Simulation summary

harmonic transition-state theory on r2SCAN+rVV10//rev-vdW-DF2 predicts that the surface reaction NO(ads) → N(ads) + O(ads) on Cu(111) (remark: the same calculation in rev-vdW-DF2 missed its lab check on barriers) has a log10 of the forward rate constant in s⁻¹ at 200 °C of -1.9, a log10 of the forward rate constant in s⁻¹ at 300 °C of 0.6, a log10 of the forward rate constant in s⁻¹ at 400 °C of 2.3 and a log10(k_rev/s⁻¹) at 300 °C, per site at unit coverages of -3.5.